crystal; symmetry; method; mean distance from the Ta site to its 6 nearest neighbours [Å]
HfN2Ta; C2; r²SCAN; 2.257
ordered Nb0.8Ta0.2N; C2/m; GGA-PBE; 2.184
Ta3MoS5Se3; Cm; PBE+D3(BJ); 2.513
TaPtS4; P2/m; PBE+D3(BJ); 2.464
O6SnSr2Ta; C2/m; GGA-PBE; 2.013
Hf2N6TaTi3; Cm; GGA-PBEsol; 2.189
HfZrTaN3; P21/m; GGA-PBE; 2.243
O8TaTiZr2; C2/m; GGA-PBEsol; 1.997